{"compound": "BaClBr", "space_group": "P4/nmm", "system": "(100)-oriented surface, 4.9 Å thick layer", "method": "rev-vdW-DF2", "VBM depth below vacuum [eV]": 7.53}
{"compound": "zirconium triselenide", "space_group": "P2₁/m", "system": "sheet, 1L", "method": "LDA", "VBM depth below vacuum [eV]": 5.45}
{"compound": "Cu₄TiS₄", "space_group": "I-42m", "system": "(001)-oriented surface, 5.2 Å thick layer", "method": "WC", "VBM depth below vacuum [eV]": 5.07}
{"compound": "wurtzite mercury(II) telluride", "system": "(10-10)-oriented surface, 4.0 Å thick layer", "method": "HSE03", "VBM depth below vacuum [eV]": 5.31, "measured": "HgTe (F-43m): ionisation energy = 5.5 eV (photoelectric threshold)"}
{"compound": "Ge5STe4", "space_group": "Cm", "system": "(010) surface, 8.1 Å film", "method": "PBEsol", "VBM depth below vacuum [eV]": 4.63}
{"compound": "1T-SnSSe", "system": "sheet, 2 ML", "method": "PBE+D3(BJ)", "remark": "doubtful", "VBM depth below vacuum [eV]": 6.34}
{"compound": "In₃P₂As", "space_group": "P3m1", "system": "(11-20)-oriented surface, 8.3 Å thick layer", "method": "LDA", "VBM depth below vacuum [eV]": 5.28}
{"compound": "MoSTe", "system": "sheet", "method": "PBE+SOC", "remark": "doubtful", "VBM depth below vacuum [eV]": 4.39}
{"compound": "zinc tin trioxide", "space_group": "C2/m", "system": "(100)-oriented surface, 19.0 Å thick layer", "method": "HSE06@PBE", "VBM depth below vacuum [eV]": 7.60}
{"compound": "cadmium tetraphosphide", "space_group": "P2₁/c", "system": "(010)-oriented surface, 10.2 Å thick layer", "method": "PBEsol", "remark": "doubtful: the cells may differ in a second way, such as a distortion that only some of them made, so their differences needn't come from the stated change", "VBM depth below vacuum [eV]": 4.64}
{"compound": "SnGe₂", "space_group": "P-3m1", "system": "(10-11)-oriented surface, H-terminated 3.5 Å slab", "method": "AM05", "VBM depth below vacuum [eV]": 4.38}
{"compound": "RbGaF4", "system": "(100) film, about 7 Å thick (on the ordered crystal's own axes), with H for the outermost F", "method": "LDA", "VBM depth below vacuum [eV]": 7.43}